{"compound": "diamond cubic Si", "space_group": "Fd-3m", "system": "Se on Si's site next to interstitial Cl, charge 0, spin 1/2, about Cs symmetry, nucleus: Si with 1 Cl at 2.06 Å and 3 Si at 2.32 to 2.33 Å, 4.76 Å from the atom with the most spin", "method": "r2SCAN on HSE06 geometries", "remark": "probably depends on the cell's size; sensitive to the k-mesh; the isotropic part lacks core polarization", "isotropic ²⁹Si hyperfine coupling a [MHz]": -18.9, "axial ²⁹Si hyperfine coupling b (A∥ = a + 2b) [MHz]": -1.33}
{"compound": "4H-SiC", "system": "sulfur–carbon complex (S_C–C_Si), 4H polytype, charge +1, spin 1/2, on the hexagonal site of C and the quasi-cubic site of Si, about Cs symmetry, nucleus: Si with 4 C at 1.87 to 1.95 Å, 3.06 Å from the atom with the most spin, mean of 2 alike", "method": "PBEsol on HSE06 geometries", "remark": "the isotropic part lacks core polarization", "isotropic ²⁹Si hyperfine coupling a [MHz]": -21.3, "axial ²⁹Si hyperfine coupling b (A∥ = a + 2b) [MHz]": -1.70}